Calculated properties

gaseous W(CO)5(PH3), name: pentacarbonyl(phosphine)tungsten
functional: binary-encounter-Bethe (BEB) theory on G0W0 levels//ωB97X-D3(BJ)
remark: not checked against measurements
ionization rate constant K_iz for Maxwellian electrons at T_e = 2 eV: 1.4e-15 m³/s
ionization rate constant K_iz for Maxwellian electrons at T_e = 3 eV: 7.7e-15 m³/s
ionization rate constant K_iz for Maxwellian electrons at T_e = 5 eV: 3.9e-14 m³/s
ionization rate constant K_iz for Maxwellian electrons at T_e = 10 eV: 1.8e-13 m³/s

gaseous Ru(C6H6)(cod), name: (benzene)(1,5-cyclooctadiene)ruthenium
functional: binary-encounter-Bethe (BEB) theory on G0W0 levels//ωB97X-D3(BJ)
remark: not checked against measurements
ionization rate constant K_iz for Maxwellian electrons at T_e = 2 eV: 3.3e-15 m³/s
ionization rate constant K_iz for Maxwellian electrons at T_e = 3 eV: 1.8e-14 m³/s
ionization rate constant K_iz for Maxwellian electrons at T_e = 5 eV: 8.6e-14 m³/s
ionization rate constant K_iz for Maxwellian electrons at T_e = 10 eV: 3.7e-13 m³/s

gaseous Si(NMe2)(OH), name: (dimethylamido)(hydroxo)silicon
functional: binary-encounter-Bethe (BEB) theory on G0W0 levels//ωB97X-D3(BJ)
remark: not checked against measurements
ionization rate constant K_iz for Maxwellian electrons at T_e = 2 eV: 5.1e-16 m³/s
ionization rate constant K_iz for Maxwellian electrons at T_e = 3 eV: 3.5e-15 m³/s
ionization rate constant K_iz for Maxwellian electrons at T_e = 5 eV: 2e-14 m³/s
ionization rate constant K_iz for Maxwellian electrons at T_e = 10 eV: 9.9e-14 m³/s

gaseous Mo(O)MeCl, name: chloro(methyl)oxomolybdenum
functional: binary-encounter-Bethe (BEB) theory on G0W0 levels//ωB97X-D3(BJ)
remark: not checked against measurements
ionization rate constant K_iz for Maxwellian electrons at T_e = 2 eV: 3.2e-16 m³/s
ionization rate constant K_iz for Maxwellian electrons at T_e = 3 eV: 2.7e-15 m³/s
ionization rate constant K_iz for Maxwellian electrons at T_e = 5 eV: 1.8e-14 m³/s
ionization rate constant K_iz for Maxwellian electrons at T_e = 10 eV: 9.3e-14 m³/s

gaseous GeMe3(CF3), name: trimethyl(trifluoromethyl)germane
functional: binary-encounter-Bethe (BEB) theory on Hartree-Fock orbitals with an ωB97M-V threshold
remark: not checked against measurements; its ionization threshold is unsure
ionization rate constant K_iz for Maxwellian electrons at T_e = 2 eV: 1.5e-16 m³/s
ionization rate constant K_iz for Maxwellian electrons at T_e = 3 eV: 1.6e-15 m³/s
ionization rate constant K_iz for Maxwellian electrons at T_e = 5 eV: 1.3e-14 m³/s

gaseous HfBr4, name: hafnium tetrabromide
functional: binary-encounter-Bethe (BEB) theory on G0W0 levels//ωB97X-D3(BJ)
remark: not checked against measurements
ionization rate constant K_iz for Maxwellian electrons at T_e = 2 eV: 5.5e-16 m³/s
ionization rate constant K_iz for Maxwellian electrons at T_e = 3 eV: 5e-15 m³/s
ionization rate constant K_iz for Maxwellian electrons at T_e = 5 eV: 3.3e-14 m³/s
ionization rate constant K_iz for Maxwellian electrons at T_e = 10 eV: 1.6e-13 m³/s

gaseous IrO2I2, name: diiododioxoiridium
functional: binary-encounter-Bethe (BEB) theory on G0W0 levels//ωB97X-D3(BJ)
remark: not checked against measurements
ionization rate constant K_iz for Maxwellian electrons at T_e = 2 eV: 6.5e-16 m³/s
ionization rate constant K_iz for Maxwellian electrons at T_e = 3 eV: 5e-15 m³/s
ionization rate constant K_iz for Maxwellian electrons at T_e = 5 eV: 3e-14 m³/s
ionization rate constant K_iz for Maxwellian electrons at T_e = 10 eV: 1.4e-13 m³/s

gaseous VMe4, name: tetramethylvanadium
functional: binary-encounter-Bethe (BEB) theory on G0W0 levels//ωB97X-D3(BJ)
remark: not checked against measurements
ionization rate constant K_iz for Maxwellian electrons at T_e = 2 eV: 5.5e-16 m³/s
ionization rate constant K_iz for Maxwellian electrons at T_e = 3 eV: 4.2e-15 m³/s
ionization rate constant K_iz for Maxwellian electrons at T_e = 5 eV: 2.6e-14 m³/s
ionization rate constant K_iz for Maxwellian electrons at T_e = 10 eV: 1.3e-13 m³/s